DFT results

| Crystal | Space group | Case | Theory | Result |
|---|---|---|---|---|
| CrVO4 | Cc | transition: Curie | r2SCAN+U fit to orders, Monte Carlo | TC (energy-mapping method) 66 K |
| MnFe2B | Pnma | - | PBEsol | mass per unit volume 8.05 g/cm^3; decomposition energy ΔEd (compound minus competing phases) 72 meV atom⁻¹; total DOS at the Fermi energy 1.08 per eV per atom |
| La2CoNi9 | Immm | - | r2SCAN | V/N 14.1 Å3/atom |
| BaIr5B3 | P4/nbm | - | r2SCAN | mass per unit volume 13.23 g/cm^3; decomposition energy ΔEd (compound minus competing phases) 270 meV atom⁻¹; cohesive energy per atom 6.39 eV/atom; total DOS at the Fermi energy 0.58 per eV per atom |